{"formula": "InGaZnO₄ (amorphous, quench rate = 3 K/ps)", "case": "O atom (bonded to 3 In and 1 Zn at 1.91 to 2.23 Å), defect-free, quenched sample 8", "xc": "DFT-r2SCAN", "remark": "such values missed their lab check; a learned potential made the glass", "¹⁷O quadrupolar coupling constant C_Q [MHz]": 1.25, "asymmetry parameter η of the electric field gradient tensor": 0.49}